Calculated properties

PBEsol run on Cu-Al compound CuAl (space group C2/m), fluorine displaced off-center from the aluminum lattice site, 4i Wyckoff site of Al, closest atom Cu at a distance of 2.43 Å, unit cell with β = 125° (remark: not checked against measurements) finished: formation energy relative to that of F's most stable site (extreme Cu-rich limit, where a native defect costs no energy) = 0.85 eV, formation energy relative to that of F's most stable site (extreme Al-rich limit, where a native defect costs no energy) = 1.78 eV, formation energy relative to that of F's most stable site (chemical potentials midway between their two extremes) = 1.31 eV
PBE0-D3(BJ) run on gas-phase reaction GaBr3 → GaBr2 + Br (remark: not checked against measurements) finished: bond dissociation enthalpy at 298 K = 332.9 kJ/mol, reaction entropy at 298 K and 1 bar = 144 J/(mol K)